| Crystal | Space group | Theory | Net magnetic moment [μB per atom] |
|---|---|---|---|
| LiSr2Al(CN2)4 | Pban | r2SCANh | 0.00 |
| BeNaP | P63/mmc, #194 | r2SCAN+rVV10 | 0.00 |
| AlCd2CsTe4 | P3121, #152 | r²SCAN | 0.00 |
| Nb3Sb3O13 | Cm | HSE06 | 0.00 |
| WZrO5 | P-1, #2 | r2SCANh | 0.00 |
| calcium titanate | R-3, #148 | r2SCAN+U | 0.00 |
| cubic hafnium oxide | Fm-3m, #225 | r²SCAN | 0.00 |
| PdCa3P2 | Pnma, #62 | r²SCAN | 0.00 |
| LiAu2Sn | Fm-3m | r²SCAN | 0.00 |
| NbRaO3 | P63/mmc, #194 | r²SCAN | 0.00 |
| AgGeSbS3 | P21/c, #14 | r²SCAN | 0.00 |
| SnZn2SeSCl4 | Pmm2, #25 | r2SCAN+rVV10 | 0.00 |